DFT results

| crystal | symmetry | theory | result |
|---|---|---|---|
| Ni6Pt2Ge | C2/m | r2SCAN meta-GGA | mean Ni Bader volume 10.6 Å³; mean Pt Bader volume 16.1 Å³; mean Ge Bader volume 12.5 Å³ |
| Sc4SnC2As | P-6m2 | r2SCAN meta-GGA | mean Sc Bader volume 10.5 Å³; mean Sn Bader volume 33.3 Å³; mean C Bader volume 18.1 Å³; mean As Bader volume 26.8 Å³ |